Formula & Symmetry & Case & Method & Remark & Result \\
\hline
HfZr2Tl6Ga3 & Fmmm & - & DFT-r2SCAN & - & density of electronic states g(E) within roughly 0.4 eV on either side of the Fermi level 0.346 states/eV per atom; ω$_{max}$(Γ) of the simulation cell 170.9 cm⁻¹; ΔH$_{mix}$ relative to ZrTl$_2$Ga (I4/mmm) and HfTl$_2$Ga (I4/mmm) -0.493 meV atom⁻¹ \\
HfTiInAl & I4/mmm & - & DFT-r2SCAN & - & B$_0$ 111 GPa \\
Cd$_3$HgZn$_2$S$_6$ & P3m1 & P dopant on a S site (P$_{S}$) (site 5 of 6), 1 of 18 replaced & DFT (LDA) & doubtful: it includes the strain energy of another functional's geometry & substitution energy 2.05 eV \\
Zr5Si2As & Fmmm & neutral N interstitial, 32-atom cell & DFT-r2SCAN & - & maximum atomic displacement in the host lattice 0.063 angstrom \\
Nb$_2$Ni & C2/m & - & DFT-r2SCAN & - & density of electronic states g(E) within roughly 0.4 eV on either side of the Fermi level 0.836 states/eV per atom \\
La2AlSi & P21/m & - & DFT-r2SCAN & - & formation enthalpy -0.65 eV/atom \\
lithium thioantimonate (Li$_3$SbS$_4$) & I$\bar{4}$2m & P dopant on a Sb site (P$_{Sb}$), 1 of 8 replaced & r²SCAN+rVV10 & - & substitution energy -0.57 eV \\
YAlCO & P6$_3$mc & (11$\bar{2}$0)-oriented surface, slab thickness = 3.4 Å & DFT-HSE06 & - & ionization potential (IP) 3.93 eV \\
CdHg3SeS3 & R3m & - & PET-MAD-S 1.6 (machine-learned potential) & - & volume per atom 26.8 Å³/atom \\
Zr$_2$WSi$_2$ & P4/mbm & - & PET-OMat-S (machine-learned potential) & - & volume per atom 17.1 Å³/atom \\
V$_4$Ni$_5$ & I4/mmm & - & DFT-r2SCAN & - & volume per atom 11.6 Å³/atom \\
Al$_3$PAsSb & C222$_1$ & (1 1 0)-oriented surface, slab thickness = 11.0 Å & DFT-HSE06 & - & calculated electronic band gap 0.59 eV \\
Ru$_5$Pt$_2$ & Immm & (0 1 0)-oriented surface, slab thickness = 9.5 Å & r²SCAN+SOC & - & calculated electronic band gap 0.00 eV \\
CaRh$_3$Sn$_2$ & P6mm & Ta dopant on a Ca site (Ta$_{Ca}$), 1 of 6 replaced & DFT-PBEsol & - & density of electronic states g(E) within roughly 0.4 eV on either side of the Fermi level 0.497 states/eV per atom \\
HfFePd$_6$ & P6$_3$/mmc & neutral vacant Hf site (Va$_{Hf}$), 32-atom supercell, elemental reference states & DFT-PBEsol & - & E$_f$ 4.65 eV \\
L12 TaRh$_3$ & Pm$\bar{3}$m & (1 1 1)-oriented surface, slab thickness = 11.1 Å & optPBE-vdW & doubtful: it includes the strain energy of another functional's geometry & specific surface energy 2.51 J m⁻² \\
ZrMoO$_4$ & Cmmm & - & DFT-r2SCAN & - & volume per atom 12.2 Å³/atom \\
BaPd$_2$PAs & I4/mmm & neutral vacant P site (Va$_{P}$), 30-atom supercell, elemental reference states & mBEEF & doubtful: it includes the strain energy of another functional's geometry & E$_f$ 0.67 eV \\
SrCa2MgAu4 & R-3m & - & DFT-r2SCAN & - & volume per atom 23.6 Å³/atom \\
Tl2ZrBr6 & R-3 & Pb substituting for Tl, 1 in 8 & rVV10 & - & calculated maximum gap around the Fermi energy 2.426 eV; calculated ε(lowest unoccupied) − ε(highest occupied) 0.000 eV \\
MnFe$_3$Co$_2$ & Cmmm & (0 1 0)-oriented surface, slab thickness = 6.0 Å & PBEsol+DMFT & - & largest paramagnetic-state d-shell local moment at long times 2.453 μ_B; maximum instantaneous local moment of a d shell 2.935 μ_B \\
Cr$_3$Co$_5$ & Cmmm & - & DFT-PBEsol & - & longitudinal wave speed c$_L$ in a polycrystal 7.327 km/s; isotropic aggregate V$_S$ 4.146 km/s; Debye characteristic temperature from elastic data 630.9 K \\
Ir$_4$Zn$_3$Si & I4/mmm & Cu dopant on a Zn site (Cu$_{Zn}$) (14-fold site), 1 of 12 replaced & MACE-MPA-0 (machine-learned potential) & - & substitution energy 0.77 eV \\
Ca$_2$SnS$_4$ & Pbam & (1 0 0)-oriented surface, slab thickness = 7.0 Å & r²SCAN+D3(BJ) & - & calculated E$_g$^dir 1.495 eV \\
RbNaMg2Bi2 & P4mm & neutral Na vacancy, 24-atom cell & r²SCAN+D3(BJ)-ATM & doubtful & total spin magnetic moment of the cell 0.001 μ_B; maximum local spin moment 0.000 μ_B \\
NiTa$_2$S$_6$ & C2/m & - & PBEsol+DMFT & - & largest paramagnetic-state d-shell local moment at long times 0.014 μ_B; maximum instantaneous local moment of a d shell 0.982 μ_B; ratio of the quasiparticle effective mass to the band mass 1.024 \\
delafossite YCuO$_2$ & R$\bar{3}$m & Nb dopant on a Cu site (Nb$_{Cu}$), 25% Nb substitution & DFT-HSE06 & - & total spin magnetic moment of the cell 2 μ_B \\
Ba$_3$EuH$_4$Cl$_4$ & I4mm & - & PET-OMat-S (machine-learned potential) & - & B$_0$ 32 GPa \\
Cs$_4$RhO$_4$ & I4/m & - & DFT-PBEsol & not the ground state & total magnetic moment per atom 0.33 μB per atom \\
NbVMoAl & Ama2 & - & PET-OMAD-S (machine-learned potential) & - & formation enthalpy -0.16 eV/atom \\
PdCuSn4 & Fmmm & - & DFT-r2SCAN & - & density of electronic states g(E) within roughly 0.4 eV on either side of the Fermi level 0.395 states/eV per atom \\
CdZn4SeTe4 & Cm & neutral Te vacancy (site 1 of 4), 30-atom cell, from the pure elements & PET-OMAD-S (machine-learned potential) & - & E$_f$ 2.71 eV \\